Computed values

Within HSE06, a complex of Ga-site Mn and Ga-site Ge (Mn_Ga–Ge_Ga) in wurtzite GaN (space group P6_3mc) (charge +1, spin 2, about C1 symmetry, nucleus: Ga with 4 N at 1.93 to 1.97 Å, 3.18 Å from the atom with the most spin) is found to have a nuclear quadrupole coupling constant (NQCC) of gallium-69 of 7.73 MHz, an EFG asymmetry parameter η of 0.76, a net unpaired spin inside the atomic Voronoi polyhedron of 0.009 electrons, a s-projected spin magnetization within the atom's PAW sphere of 0.004 electrons and a N_p↑ − N_p↓ in the atom's PAW sphere of 0.007 electrons.